formula  symmetry  functional  magnetic moment per atom [μB/atom]
Bi1 Cd1 Mg1 Sb3  P1, No. 1  r2SCAN+rVV10  0.00
Ni4 Pt1  I4/m, No. 87  r²SCAN  0.70